Calculations on Ag3HgVO4 (space group P1, no. 1) with HSE06 yield a calculated lowest direct bandgap of 2.36 eV.